Simulation summary

r²SCAN+rVV10 gives C2H6 on p(2×1)-O/Mo(110), 0.5 ML O in threefold hollows (0.89 intact molecules per nm²) an E_def,surf of 0.00 eV, an adsorbate preparation energy of 0.01 eV, an interaction energy of the strained adsorbate and surface in the distortion/interaction analysis of -0.35 eV and a nonlocal correlation contribution to the adsorption energy (dispersion) of -0.23 eV.